Computed values

hexagonal Ti5Si3(0001)/cubic CdF2(111) stack by r²SCAN+rVV10 → shortest film–substrate distance 1.98 angstrom, interface dipole Δ -1.24 eV